Simulation summary

With LAK on r²SCAN geometries, we obtain for a Zn atom (bonded to 4 O; 3.67 Å from the defect) at an O vacancy holding one H (charge +1; as H on metal; the missing O was bonded to 2 In, 1 Ga and 1 Zn; nearest metals In at 2.0 Å, Zn at 2.2 Å, In at 2.8 Å, Ga at 3.3 Å and Ga at 3.5 Å) in a-InGaZnO$_4$ model prepared by cooling at 270 K/ps (remark: such values missed their lab check; a learned potential made the glass; includes a lasting rearrangement of the glass) a C_Q (e²qQ/h) of ⁶⁷Zn of 18.2 MHz.